DFT results

crystal; symmetry; case; functional; remark; result; experimental value
Bi2InSbS6; Cm; two-dimensional (2D) nanosheet, number of layers: 2; PET-OMat-S+D3(BJ) (machine-learned potential); -; energy of cleavage 0.40 J m⁻²; -
Cd2ZnS2Se(0 1 0) surface; Imm2; d_slab = 8.3 Å; PW91; -; ionization energy 5.84 eV; -
ordered Ba0.5Ca0.5MgZn; Amm2; -; SevenNet-0 (machine-learned potential); -; V/N 27.1 Å3/atom; -
ordered Ba0.1Sr0.1Ca0.8; P4/m; neutral interstitial H (H_i), periodic cell with 30 atoms; PBE+D3(BJ); -; DOS within ~0.4 eV of EF 1.125 states/eV per atom; -
M'-LuTaO4; P2/c; (010) surface, 16.2 Å film; PBEsol; -; E_vac − E_CBM 3.69 eV; -
HfSTe; -; Cl replacing Te (Cl_Te) in a sheet, 1/12 substitution; PBE; doubtful: it includes the strain energy of another functional's geometry; ΔE_sub -1.06 eV; -
Y3AlN4; R-3m; (11-20) surface, 6.7 Å film; PBE; -; ionization energy 2.98 eV; -
PbBr2; P63mc; two-dimensional (2D) nanosheet, thickness 1 layer; rev-vdW-DF2; -; ionization energy 7.18 eV; -
ordered PtGe0.5Si0.5; Pmc21; neutral missing Ge atom (v_Ge), periodic cell with 32 atoms; LDA; -; "avg. 1NN radial relaxation around the defect (+ outward, − inward) -0.062 Å; largest displacement of a host atom 0.192 Å"; -
In(1 1 1) surface; Im-3m; d_slab = 8.8 Å; r2SCAN+SOC; doubtful; density of states at the Fermi level 0.220 states/eV per atom; -
PbCdS2(1 0 0) surface; Pmn21; d_slab = 7.7 Å; LDA; -; E_vac − E_CBM 3.98 eV; -
Nb2O5; Pbam; Sn replacing Nb (Sn_Nb), 1/8 substitution; r2SCAN; -; "cell parameter a 5.650 Å; cell parameter along the b axis 12.26 Å; unit-cell edge length c 3.579 Å; average distance from the dopant site to its 5 nearest neighbors 2.001 Å; change in average atomic volume 2.920 %"; -
CoAuZn2; P4/mmm; -; PBE; -; net spin moment 0.05 μ_B/atom; -
TlGaPAs(11-20) surface; P3m1; d_slab = 8.2 Å; PBEsol; -; calculated minimum direct band gap 0.964 eV; -
moganite (SiO2); -; N replacing O (N_O) (site 2 of 3), 8.33% N-doped; HSE06@PBE; -; "calculated largest Eg near the Fermi energy 3.615 eV; calculated energy gap between occupied and unoccupied states 2.794 eV; net spin magnetization integrated over the cell 1 μ_B; largest local spin magnetic moment μ_spin 0.285 μ_B"; undoped SiO2 (hexagonal, P3121): band gap 8.9 eV (direct)
ordered TiTa0.5Nb0.5MoSi6; C2; -; PET-OMAD-S (machine-learned potential); -; B0 167 GPa; -
Hf4Al2CN; P-3m1; neutral interstitial B (B_i), 32 atoms per supercell, pure elements as reference; PET-OMAD-S (machine-learned potential); -; energy of formation 0.07 eV; -
Ti2CoNi3Si6; Amm2; neutral Ni-on-Si antisite (Ni_Si) (next to 2 Co, 2 Ni, 4 Si and 2 Ti), periodic cell with 24 atoms; r2SCAN; -; DOS within ~0.4 eV of EF 0.445 states/eV per atom; -
RuPd2NiGe2; P-4m2; neutral missing Ni atom (v_Ni), periodic cell with 24 atoms; PBEsol; -; "avg. 1NN radial relaxation around the defect (+ outward, − inward) -0.138 Å; largest displacement of a host atom 0.345 Å"; -
TiO2-B(1 0 0) surface; -; d_slab = 11.8 Å; rev-vdW-DF2; -; ionization energy 7.75 eV; TiO2 (phase not stated): ionisation energy 7.3 eV
IrGa3; P42/mnm; -; PBEsol; -; V/N 17.5 Å3/atom; -
PbSiCTe; R3m; two-dimensional (2D) nanosheet, thickness 1 layer; r2SCAN+rVV10; -; energy of cleavage 0.19 J m⁻²; -
MnP-type NiSi; Pnma; (100) surface, 10.1 Å film; LDA; -; γ_surf 2.56 J m⁻²; -
ZnHfO3; R3c; -; MACE-MPA-0 (machine-learned potential); doubtful; "elastic modulus C44 92.19 GPa; polycrystalline Poisson's ratio ν (Hill average) 0.299; polycrystalline longitudinal sound velocity 6.134 km s⁻¹; transverse sound velocity vt of the polycrystalline aggregate 3.287 km s⁻¹; Debye temperature derived from elastic moduli 476.5 K"; -